We ran ωB97M-V//ωB97X-D3(BJ) on gaseous AlH2 (name: aluminium dihydride) and found that its Al 3p contribution to the orbital occupied by the extra electron at the optimized anion geometry is 56 %, its Al 3s contribution to the orbital occupied by the extra electron at the optimized anion geometry is 28 %, its H 1s contribution to the orbital occupied by the extra electron at the optimized anion geometry is 12 % and its RMS orbital radius of the additional electron in the relaxed negative ion is 2.1 Å.

When δ-CW (structure optimized with r2SCAN) is calculated with r²SCAN + Boltzmann transport with a constant relaxation time (remark: this method missed its lab check on Hall coefficients for a constant mean free path), the ordinary low-field Hall coefficient RH for B ∥ a at 295 K (negative for electrons) is 13.5 ×10⁻¹⁰ m³/C, the ordinary weak-field Hall coefficient at 295 K with the field along the c axis (negative for electron-like carriers) is 16.4 ×10⁻¹⁰ m³/C and the orientationally averaged weak-field ordinary Hall coefficient at 295 K is 14.5 ×10⁻¹⁰ m³/C.

When Pca2₁ Hf0.5Zr0.5O2 with 6.25% Gd on cation sites, compensated by vacancies on 1.56% of O sites (εxx = εyy = -2% referred to the polar phase's (111) plane, this phase's own lowest-energy orientation, one SQS realization, Hf15Zr15Gd2O63) is calculated with DFT (PBEsol) (remark: not checked against measurements), the energy difference from the polar Pca2_1 film, E − E_film(Pca2_1) is -0.6 meV per formula unit.

When the etch step *HfF4 + *O + HF(g) + HF(g) → *HfF4-F + *O-H + HF(g) (HF splitting its H-F bond over HfF4 and O, with a second HF as the proton's relay) on amorphous HfO2 (6.7 F nm⁻²) (Hf site, CN = 7, starting bonds (Å): O 1.96/2.03/2.03, F 2.16/2.18/2.25/2.43, cell 1.19 nm²) is calculated with ωB97M-V//r²SCAN+rVV10 (remark: not checked against measurements; a barrierless path may exist; a higher saddle may lie on the way; one patch of a glass that a learned potential made; one site of one small amorphous model; the saddle covers only a later part of the step; the saddle may be that of another motion; the surface is metastable, as it has a lower form), the transition-state energy relative to the initial state of the path is 0.54 eV and the TS energy relative to separated reactants is -1.64 eV.

We ran PBEsol (partly with r²SCAN force constants) + T-matrix and Boltzmann transport on Rh at the Si position (RhSi) in 3C-CSi (q = +1, defect density 1×10²⁰ cm⁻³, without phonon-carrier scattering) (remark: the same calculation in r2SCAN missed its lab check on dopants that give free carriers; the defect's scattering is probably a little low; from a small supercell, whose images affect the defect strongly) and found that its defect contribution to the mean phonon scattering rate at 2 THz is 0.89 ns⁻¹, its defect contribution to the mean phonon scattering rate at 3 THz is 11 ns⁻¹, its defect contribution to the mean phonon scattering rate at 4 THz is 310 ns⁻¹, its defect contribution to the mean phonon scattering rate at 6 THz is 80 ns⁻¹, its defect contribution to the mean phonon scattering rate at 8 THz is 79 ns⁻¹ and its defect contribution to the mean phonon scattering rate at 12 THz is 87 ns⁻¹.

We ran r²SCAN ΔSCF on HSE06 geometries on a Si atom (bonded to 1 H at 1.46 Å, 1 O at 1.64 Å and 2 Si at 2.35 to 2.36 Å; 0.7 Å into the Si from the interface) in a stack of SiO2 on Si(001) under 1.5% biaxial tension (remark: atoms' shifts narrowly missed their lab check; one small model of the interface; the frozen core made Si's shifts 12% too large in test molecules) and found that its Si 2p CLS vs. mean BE inside the Si is 0.96 eV.

When the etch step *GaCl + *N + HF(g) + HF(g) → *GaCl-F + *N-H + HF(g) (HF splitting its H-F bond over GaCl and N, with a second HF as the proton's relay) on GaN(0001), with three Cl for every four top Ga atoms (four-coordinate nitrogen site, initial bond distances to gallium 1.93, 1.94, 1.95 and 1.98 Å, 1.05 nm² cell) is calculated with ωB97M-V//r²SCAN+rVV10 (remark: not checked against measurements; other bonds change too; the polar slab has an unscreened field; the product isn't quite the equation's), the reaction energy ΔE = E(separated products) − E(separated reactants) is 0.70 eV and the reaction energy before product desorption, relative to the separated reactants is 0.64 eV.

We ran DFT (r2SCAN) on orthorhombic AsPb2Pd3 [No. 36] (structure relaxed with r2SCAN, axes chosen so that a > b > c) and found that its ballistic-limit conductance per cross-sectional area, current crossing the (111) plane is 0.319 ×10¹⁵ S/m².

We ran DFT (r2SCAN) on Ru interstitial in amorphous SiOCN with an H content of 11% (net charge +3, mean of per-cell minimum-energy sites) (remark: this method missed its lab check; the glass is a bond-switching model) and found that its nearest-neighbor distance of Ru is 1.99 Å.

When AlCl2F on Al-terminated Al3Ti(110) is calculated with detailed balance with unit sticking on r²SCAN+rVV10//rev-vdW-DF2 (remark: the same calculation in rev-vdW-DF2 missed its lab check on binding energies), the log10 k_des (s⁻¹) at 200 °C is -6.6, the log10 k_des (s⁻¹) at 300 °C is -2.5 and the log10 k_des (s⁻¹) at 400 °C is 0.3.

We ran r²SCAN-D4//ωB97X-D3(BJ) on gaseous Rh(NMe2)3 (name: tris(dimethylamido)rhodium) (remark: not checked against measurements; a structure keeps a stray imaginary mode) and found that its IP_ad is 6.42 eV.

When wurtzite AlN with Ga on 33.3% of the cation sites (stress-free, one quasi-random Al32Ga16N48 cell) is calculated with hybrid DFT (HSE06) (remark: not checked against measurements), the a is 3.130 Å and the cell parameter c is 5.046 Å.

We ran transition-state theory on rev-vdW-DF2//r²SCAN+rVV10 on the reaction Si(nPr)(OMe)3 → Si(nPr)(OMe)2* + OMe* (opening one of the surface's Si-Si bonds; Si(nPr)(OMe)3 = trimethoxy(propyl)silane) on Si(100)-(2×1), with one H on each dimer atom (1.18 nm² cell, gas at 10 Pa) (remark: this method missed its lab check on sticking probabilities; the product can fall back, so it assumes a further step that takes 1 s; with estimated vibrations) and found that its log₁₀ of the net reaction rate per surface site (s⁻¹) at 150 °C, side reactions ignored is -19.1, its log₁₀ of the net reaction rate per surface site (s⁻¹) at 250 °C, side reactions ignored is -18.3, its log₁₀ of the net reaction rate per surface site (s⁻¹) at 350 °C, side reactions ignored is -18.1 and its log₁₀ of the net reaction rate per surface site (s⁻¹) at 450 °C, side reactions ignored is -18.0.

We ran harmonic transition-state theory on optB88-vdW//rev-vdW-DF2 on the reaction CF3CHO* → CF3CO* + H* on Rh(111) (remark: the same calculation in rev-vdW-DF2 missed its lab check on barriers) and found that its log10 of the forward rate constant in s⁻¹ at 200 °C is 10.4, its log10 of the forward rate constant in s⁻¹ at 300 °C is 10.8, its log10 of the forward rate constant in s⁻¹ at 400 °C is 11.1, its log10 of the reverse rate constant in s⁻¹ at 300 °C, per site at unit coverages is 6.3 and its log10 of the reactive sticking coefficient at 300 °C is 0.0.

We ran rev-vdW-DF2 on SiF2I* → SiFI* + F* on the Si/Ti-terminated C54-TiSi2(131) surface (lattice parameters a < b < c) (remark: not checked against measurements) and found that its reaction energy with each species adsorbed separately is -0.54 eV.

When a short-circuited NiSi2(111)/HfO2(111)/NiSi2(111) capacitor with a ferroelectric Pca2_1 film and Si-terminated electrodes (monodomain ferroelectric 6 cation layers thick, NiSi2 (CaF2 structure) constrained to its in-plane lattice, abrupt interfaces, polarization with respect to Fm-3m fluorite) is calculated with r²SCAN+rVV10 (remark: the same calculation in HSE06 missed its lab check; the electrode is strained by up to 6.5%), the electron Schottky barrier height with polarization pointing away from the interface is 1.26 eV, the EC − EF at the interface that the polarisation points towards is 1.74 eV, the hole barrier height for polarization directed away from the interface is 3.72 eV and the hole barrier height for polarization directed toward the interface is 3.24 eV.

When gaseous Mo(CO)5(N2) (name: pentacarbonyl(dinitrogen)molybdenum) is calculated with B2GP-PLYP-D3(BJ)//ωB97X-D3(BJ) (remark: not checked against measurements), the IP_ad is 8.32 eV, the vertical electron affinity is 0.29 eV, the electron affinity (adiabatic, anion in loosely held pieces) is 1.09 eV and the VDE of the anion (dissociated into weakly bound fragments) is 2.17 eV.

We ran DD-RSH-CAM on vanadium at the Y position in C-type O3Y2 (24d Wyckoff site with 6 oxygen neighbors, average site–O distance 2.28 Å) (remark: a further charge may be stable; this method missed its lab check) and found that its max. stable charge state q is 2 e.

When an O atom (bonded to 1 In, 1 Ga and 1 Zn; 2.75 Å from the defect) at an O vacancy (charge 0; the missing O was bonded to 2 Ga and 1 Zn; nearest metals Ga at 1.4 Å, Ga at 1.6 Å, Zn at 1.7 Å, Ga at 3.1 Å and Ga at 3.5 Å) in amorphous In-Ga-Zn oxide (In:Ga:Zn = 1:1:4) is calculated with DFT (r2SCAN) (remark: not checked against measurements; a learned potential made the glass; with the core hole its sign may differ), the initial-state contribution to the O 1s binding energy shift from the average over O atoms in the defect-free film is -0.18 eV and the initial-state O 1s core-level binding energy shift relative to the same atom in the defect-free structure is -0.15 eV.

We ran HSE06 on r²SCAN geometries on an O atom (bonded to 1 In, 1 Ga and 1 Zn; to 2 In, 1 Ga and 1 Zn without the defect; 3.18 Å from the defect) at an O vacancy holding one H (charge +1; as H on metal; the missing O was bonded to 3 In and 1 Zn; nearest metals Zn at 1.9 Å, In at 2.2 Å, In at 2.4 Å, In at 2.6 Å and In at 3.5 Å) in amorphous In-Ga-Zn-O (In:Ga:Zn = 2:1:1) (remark: such values missed their lab check; a learned potential made the glass) and found that its oxygen-17 quadrupolar coupling C_Q is 4.33 MHz.

When the reaction H2(g) + Cl* → H* + HCl(g) (exchange with a surface group; the two bonds swap partners) at a surface Ge atom on Ge(001)-(2×1):Cl (2.56 nm² surface cell) is calculated with ωB97M-V//r²SCAN+rVV10 with a CCSD(T) cluster correction (remark: not checked against measurements), the activation barrier from the adsorbed state is 1.87 eV, the transition state energy with respect to the isolated reactants is 1.83 eV and the Ea,rev (from adsorbed products) is 1.54 eV.

We ran ωB97M-V//r²SCAN+rVV10 on O3 adsorbed on bare β-Si3N4(0001) (coverage 0.67 per nm², intact) (remark: not checked against measurements; the surface is metastable, as it has a lower form; at best metastable, as a reacted form is lower in r2SCAN+rVV10) and found that its E_ads (negative for stable adsorption) is -3.16 eV.

We ran r²SCAN+rVV10 on a Pbcn ZrO2 (101) slab in vacuum (5 cation layers) (5.0 x 5.6 x 5.2 Å reference cell for hkl, uncovered surfaces) (remark: not checked against measurements; the Pbcn crystal isn't quite a minimum; the film left that phase as it relaxed, and what it became depends on the search) and found that its mean metal–ligand bond distance ⟨d⟩ in metal layer 1 numbered from the termination with the higher vacuum level is 2.112 Å, its mean metal–ligand bond distance ⟨d⟩ in metal layer 2 numbered from the termination with the higher vacuum level is 2.125 Å, its mean metal–ligand bond distance ⟨d⟩ in metal layer 3 numbered from the termination with the higher vacuum level is 2.164 Å, its mean metal–ligand bond distance ⟨d⟩ in metal layer 4 numbered from the termination with the higher vacuum level is 2.188 Å and its mean metal–ligand bond distance ⟨d⟩ in metal layer 5 numbered from the termination with the higher vacuum level is 2.123 Å.

We ran r²SCAN+rVV10 on H2Se adsorbed on bare CoSi2(111), ending in a Si-Co-Si trilayer (coverage 0.91 per nm², intact) (remark: not checked against measurements; at best metastable, as a reacted form is lower in r2SCAN+rVV10) and found that its E_ads (negative for stable adsorption) is -0.90 eV.

When an N atom (bonded to 2 C and Al) of intact adsorbed Al(NMe2)3 on α-cristobalite SiO2(101) surface with 4.9 single silanol groups per nm² (at a coverage of 0.61/nm²) is calculated with HSE06 ΔSCF on r²SCAN+rVV10 geometries (remark: not checked against measurements; at best metastable, as a reacted form is lower), the N 1s XPS chemical shift from N bound to 2 C and one Al in gas-phase Al[N(CH3)2]3 is -0.18 eV.

When the gas-phase ion-pair formation e⁻ + ZrMeF → ZrF⁺ + CH3⁻ + e⁻ is calculated with PBE0-D3(BJ)//ωB97X-D3(BJ) (remark: not checked against measurements; a ground state's spin is unsure), the thermochemical threshold at 0 K is 9.80 eV.

When a zinc–oxygen divacancy (VZn–VO) in monoclinic GaInO4Zn [No. 10] (ordered-cation model, ground-state structure for each q) is calculated with hybrid DFT (HSE06) (remark: one charge is only metastable; not checked against measurements), the (+2/+1) defect level above the top of the valence band is 0.91 eV, the pressure coefficient of ε(+2/+1) − EV is -12 meV/GPa and the shift per unit pressure of the (+2/+1) trap depth measured from the conduction band edge, EC − ET is 35 meV/GPa.

When the aqueous cleavage of the Si-O bond of SiF2-O in the ring SiF2O(SiH2O)3 (a cluster model of SiO2) by acid hydrolysis with H3O⁺ (3 additional explicit water molecules, 1 M etchant, associative mechanism) is calculated with r²SCAN-D4/SMD//B3LYP-D4 (remark: this method missed its lab check; probably too high, as the hydronium must stay beside the bond), the ΔG of the reactant complex vs. separated reactants (25 °C) is 37.7 kJ/mol, the Gibbs free energy of the first transition state (Si-O bond formation) relative to the separated reactants at 25 °C is 76.1 kJ/mol, the free-energy difference at 25 °C (first intermediate, an adduct, minus separated reactants) is 65.8 kJ/mol, the relative Gibbs energy of TS2 (hydrogen transfer, 25 °C, separated reactants as zero) is 71.4 kJ/mol, the ΔG of the second intermediate vs. separated reactants (adduct, 25 °C) is 63.4 kJ/mol and the Gibbs free energy of TS3 (H transfer) relative to the separated reactants at 25 °C is 71.6 kJ/mol.

We ran LAK on r²SCAN geometries on thallium-doped SiGe (F-43m) with a dopant concentration of 7.3×10²⁰ atoms/cm³ (3.12% of the germanium replaced) (periodically doped ordered alloy, neutral impurities, r2SCAN cell parameters from before doping, excluding SOC) (remark: not checked against measurements) and found that its zone-folding-corrected Fermi velocity ratio vF(doped)/vF(undoped band) is 0.97, its Fermi-surface spectral weight of the unfolded band is 73 %, its fraction of the band's weight on thallium at the Fermi surface is 9.5 % and its contribution of the replaced host atom to the band at the Fermi surface before doping is 1.8 %.

We ran ωB97M-V//ωB97X-D3(BJ) on the gas-phase dissociation C5Me5H⁺ → C10H15 (SMILES [CH2]C1=C(C)C(C)C(C)=C1C) + H⁺ (parent molecule: pentamethylcyclopentadiene) (remark: not checked against measurements) and found that its E_diss at 0 K is 10.07 eV.

We ran ωB97M-V/C-PCM//B3LYP-D4 on the process H2O2 + SiH2(OH)(SiH2F) → H2O + SiH2(OH)(OSiH2F) in the aqueous phase (non-ionized species at 1 mol·L⁻¹ in pure water, solvent not modeled explicitly) (remark: checked against only a few measurements) and found that its G(products) − G(reactants) at 25 °C is -572.8 kJ/mol.

When ligand loss from Al(N(CH3)2)2* to give Al(N(CH3)2)* and N(CH3)2* on aluminum/rhodium-terminated RhAl(110) is calculated with rev-vdW-DF2, the breaking Al-N bond distance at the TS is 2.64 Å, the absolute value of the transition-state imaginary frequency, frozen slab is 158 cm⁻¹, the q_Bader(ads) at the TS is 0.41 e and the zero-point vibrational energy correction to the forward reaction barrier is -0.06 eV.